{"compound": "the gas-phase dissociation PH2(NiPr2)⁺ → PH2⁺ + NiPr2", "method": "ωB97M-V//ωB97X-D3(BJ)", "remark": "not checked against measurements; the ion is at best metastable", "0 K dissociation energy [eV]": 4.99}
{"compound": "rutile TiO2", "system": "ruthenium substitutional on titanium (Ru_Ti), charge +1, spin 3/2, about D2h symmetry, nucleus: O with 1 Ru at 1.96 Å and 2 Ti at 1.99 Å, 1.96 Å from the atom with the most spin, mean of 2 alike", "method": "hybrid DFT (HSE06)", "Fermi contact hyperfine coupling a_iso of ¹⁷O [MHz]": -0.46, "¹⁷O dipolar hyperfine coupling T (A∥ = a_iso + 2T) [MHz]": 2.76, "¹⁷O NQCC [MHz]": -4.43, "η_Q": 0.46, "Voronoi spin population of the atom [electrons]": 0.083, "integrated p spin density inside the atomic PAW sphere [electrons]": 0.056}
{"compound": "gaseous PMe2(SiMe3)⁺", "system": "doublet, cation of: dimethyl(trimethylsilyl)phosphine", "method": "ωB97X-D3(BJ)", "P partial atomic charge (Hirshfeld) [e]": 0.33, "sum of Hirshfeld atomic charges within each CH3 ligand [e]": 0.14, "Hirshfeld charge of the Si(CH3)3 ligand [e]": 0.40, "Hirshfeld spin density on P": 0.73, "Hirshfeld spin population ρ_spin of each coordinated methyl group": 0.08, "SiMe3 Hirshfeld spin population": 0.10}
{"compound": "In(OH)2(H2O)-OSn(OH)3 cluster (model of an In-, Ga-, Zn- or Sn-based oxide such as IGZO or ITO) undergoing In-O bond cleavage by HF in aqueous solution", "system": "3 added explicit waters, c(etchant) = 1 mol/L, via initial addition of the new group to the metal", "method": "ωB97M-V/C-PCM//B3LYP-D4", "remark": "this method missed its lab check; the metal has fewer neighbors than in many solids, so may react far more easily than its film; the metal may hold too few waters; ωB97M-V's barriers on metals are below measured ones; forms with a further bridge, which can be much lower, were left out", "Gibbs free energy of activation ΔG‡ at 25 °C for the greatest climb from the reactants or any previously reached minimum [kJ mol⁻¹]": 44.1, "log10 of the per-bond transition state theory rate in s⁻¹ at 25 °C in 1 M etchant": 5.1}
{"compound": "Bi_Mo in free-standing monolayer 2H-MoSe2", "method": "hybrid DFT (HSE06)", "remark": "such values missed their lab check", "(+/0) donor level above the valence band [eV]": 0.25, "(+/0) donor level below the conduction band [eV]": 1.72, "(+1/0) transition level referenced to vacuum [eV]": -5.47, "(0/-) acceptor level above the valence band [eV]": 1.05, "(0/-) acceptor level below the conduction band [eV]": 0.93, "(0/-1) transition level referenced to vacuum [eV]": -4.68}
{"compound": "clean (110) facet of RuAl", "system": "ordered monolayer of the phosphonic acid C12H11O3P (R-PO(OH)2 → RPO3H* + ½ H2, R = biphenyl-4-yl), molecules packed at 3.99 per nm², 2 to a cell", "method": "optB88-vdW on rev-vdW-DF2 geometries", "remark": "this kind of calculation missed its lab check; r2SCAN+rVV10's magnetism here may be an artefact; such changes were mostly too negative; noisy by about 0.05 eV", "work function shift ΔΦ on coating [eV]": -2.21}
{"compound": "surface reaction SiI3N(CH3)2_ads → N(CH3)2_ads + SiI3_ads at the Si/Ti-terminated (0001) surface of Ti5Si3", "method": "rev-vdW-DF2", "remark": "not checked against measurements; the program warned about an electronic state", "energy change of the surface reaction, each species adsorbed on its own [eV]": -2.71}
{"compound": "amorphous In-Ga oxide (In:Ga = 2:1)", "system": "In atom (neighbours O at 2.06, 2.11, 2.17 and 2.24 Å; H at 1.88 Å; nearest metal Ga at 3.22 Å; 1.88 Å from the defect) at an O vacancy holding two H (charge 0; as two H on metals; the missing O was bonded to 4 In; nearest metals In at 2.2 Å, In at 2.2 Å, In at 2.3 Å, In at 2.4 Å and Ga at 3.7 Å)", "method": "r2SCAN ΔSCF", "remark": "not checked against measurements; a learned potential made the glass", "In 3d BE shift vs. mean In BE of the defect-free film [eV]": -0.16}
{"compound": "OH-terminated α-Al2O3(0001) with 15.3 bridging OH nm⁻²", "system": "band of the bend of OH bonded to two Al (the 2nd highest in wavenumber of 3 such; one mode per cell) at the reacting site after the step O-H* + (O)2HfCl2* → (O)3HfCl* + HCl (earlier: HfCl4 binds at O-H and loses Cl as HCl, then the grafted group loses Cl as HCl to another O-H), supercell cross-section 1.4 nm²", "method": "DFT (PBEsol)", "remark": "not checked against measurements; the product may have lower forms; rough, from few k-points", "in-plane infrared intensity I_x + I_y per cell [km/mol]": 100}
{"compound": "bare SrO-terminated tetragonal SrTiO3(001) after adsorption of 2.5 HCl per nm²", "system": "1.21 nm^2 surface supercell", "method": "r2SCAN+rVV10", "initial mean Bader charge of surface O later bonded to 1 added H [e]": -1.39, "mean atoms-in-molecules (AIM) Bader charge after the modification for surface O having 1 added H in its coordination shell [e]": -1.39, "mean length of the intact back bonds to Sr, Ti before the modification (surface O bonded to 1 H of the added atoms) [Å]": 2.476, "mean length of the intact back bonds to Sr, Ti after the modification (surface O bonded to 1 H of the added atoms) [Å]": 2.615}
{"compound": "gas-phase dissociation ScCl3(NCMe) → ScCl2(NCMe) + Cl", "system": "NCMe: acetonitrile", "method": "CCSD(T)//ωB97X-D3(BJ)", "remark": "not checked against measurements", "dissociation energy at 0 K [eV]": 5.16}
{"compound": "tetragonal (P42/nmc) ZrO2 with Tb on 18.8% of the cation sites and compensating vacancies on 4.69% of the O sites", "system": "stress-free, one quasi-random Zr26Tb6O61 cell", "method": "hybrid DFT (HSE06)", "remark": "the same calculation in r2SCAN+rVV10 missed its lab check; the tetragonal cell is distorted, and is tetragonal only on average; nearer to cubic than to tetragonal", "direction-averaged clamped-strain static permittivity": 33.0, "lowest principal clamped static permittivity ε^S": 29.3, "median principal value of the static relative permittivity tensor, constant strain": 33.3, "largest principal static relative permittivity ε^S": 36.4}